{"formula": "InGaZnO4 (amorphous)", "case": "Ga atom (bonded to 5 O; 3.42 Å from the defect) at an O vacancy (charge +2; the missing O was bonded to 3 In and 1 Zn; nearest metals In at 2.2 Å, In at 2.4 Å, Zn at 2.5 Å, In at 2.5 Å and Zn at 3.1 Å)", "xc": "r2SCAN", "remark": "such values missed their lab check; a learned potential made the glass", "quadrupole coupling C_Q of ⁷¹Ga [MHz]": -22.7, "field-gradient asymmetry η": 0.50}